Calculated properties

1. Cu4AuZn (space group C2/m), slab: large: DFT (r2SCAN) S adsorption energy (r2SCAN) -1.31 eV, hydrogen adsorption energy minus sulfur adsorption energy with the r2SCAN meta-GGA functional 1.11 eV